{"formula": "Zr2Rh4AlPb", "sg": "R-3m", "xc": "rVV10", "energy of formation [eV per atom]": -0.71}
{"formula": "CoCu", "sg": "P-6m2", "xc": "LDA", "remark": "doubtful: it includes the strain energy of another functional's geometry", "energy of formation [eV per atom]": 0.18}
{"formula": "RuMn", "sg": "Cmmm", "xc": "PBE", "remark": "not the ground state", "energy of formation [eV per atom]": 0.25}
{"formula": "HfWCSn", "sg": "R3m", "xc": "r2SCAN", "remark": "doubtful: it includes the strain energy of another functional's geometry", "energy of formation [eV per atom]": -0.26}
{"formula": "Mn2TlS2", "sg": "I4/mmm", "xc": "PBEsol", "energy of formation [eV per atom]": -0.47}
{"formula": "KAlZr2O6", "sg": "Amm2", "case": "starting from the monoclinic Cm structure", "xc": "PBEsol", "energy of formation [eV per atom]": -2.88}
{"formula": "PdAuSn8", "sg": "C222", "xc": "LDA", "remark": "doubtful: it includes the strain energy of another functional's geometry", "energy of formation [eV per atom]": -0.18}
{"formula": "CsRbZrCl6", "sg": "F-43m", "xc": "r2SCAN", "remark": "doubtful: it includes the strain energy of another functional's geometry", "energy of formation [eV per atom]": -2.29}
{"formula": "FePtPdNi", "sg": "Pmm2", "xc": "MACE-MPA-0 (machine-learned potential)", "energy of formation [eV per atom]": -0.13}
{"formula": "Mg6S5Se", "sg": "P3m1", "xc": "PBE", "energy of formation [eV per atom]": -1.40}
{"formula": "NbSbBr", "sg": "P3m1", "xc": "PBE+D3(BJ)", "energy of formation [eV per atom]": -0.38}
{"formula": "Lu2ScZn9", "sg": "P-3m1", "xc": "PBE", "energy of formation [eV per atom]": -0.22}